Relaxed structures from a DFT study of interstitial C in Zn4SeS3 (P-43m)

They can include metastable forms and reference structures, such as a clean host or a free molecule. Learned potentials proposed many of the starting structures, and made any amorphous part.

A periodic cell (CS18Se6Zn24, charge -2), relaxed in DD-RSH-CAM:
49
Lattice="-5.4591 -5.4591 5.4591 -5.4591 5.4591 5.4591 -5.4591 0 -10.9182" pbc="T T T"
Zn -6.685 -1.313 -9.281
S -8.218 0.057 -8.152
Zn -6.849 1.414 -6.842
S -8.2 -2.707 -5.508
S -8.299 2.663 -5.503
Se -5.498 -0.03 -5.436
Zn -9.502 -4.072 -4.149
Zn -9.618 1.265 -4.127
Zn -6.602 -1.704 -3.928
S -8.158 -0.085 -2.862
S -10.949 -2.78 -2.832
S -2.663 0.181 -2.784
S -5.527 2.69 -2.787
S -10.875 2.618 -2.64
Zn -9.452 -1.499 -1.545
Zn -12.456 1.332 -1.463
Zn -6.962 1.379 -1.472
Zn -9.54 3.995 -1.315
Zn -3.699 -0.977 -1.052
Se -11.052 -0.239 -0.254
S -8.136 -2.843 -0.18
Se -0.053 0.024 -0.029
Se -5.528 0.106 0.037
S -8.261 2.621 0.025
Zn -9.886 1.262 1.228
Zn -9.526 -4.002 1.297
Zn -12.399 -1.473 1.331
Zn -6.883 -1.508 1.273
Zn -6.951 4.042 1.365
Zn -4.148 1.467 1.474
C -11.094 2.29 2.405
S -8.32 -0.191 2.514
S -13.806 -0.16 2.632
S -5.43 -2.688 2.683
S -5.623 2.724 2.767
Zn -12.289 1.318 3.647
S -9.81 2.542 3.604
Zn -7.478 1.597 3.808
Zn -6.833 -3.927 4.04
Zn -9.601 -1.407 4.016
Zn -4.166 4.026 4.041
Zn -4.121 -1.336 4.099
Se -5.673 0.078 5.309
Se -11.036 -0.027 5.391
S -8.265 -2.73 5.46
S -7.99 2.844 5.788
Zn -9.587 1.43 6.714
Zn -6.885 -1.374 6.804
S -8.327 -0.056 8.115
